{"compound": "Al4Ga4Zn", "space_group": "I4/mmm, no. 139", "method": "r²SCAN", "Ga NQCC (absolute value) [MHz]": 7.56, "highest pure quadrupole resonance frequency of gallium [MHz]": 3.85, "aluminum electric field gradient (V_zz) [×10²¹ V/m²]": 0.34, "asymmetry parameter of the electric field gradient at Al": 0.83, "Al NQCC (absolute value) [MHz]": 1.20, "highest pure quadrupole resonance frequency of aluminum [MHz]": 0.326}
{"compound": "AlRh5Ti2", "space_group": "Pbam, no. 55", "method": "r²SCAN", "Al NQCC (absolute value) [MHz]": 4.71, "highest pure quadrupole resonance frequency of aluminum [MHz]": 1.34}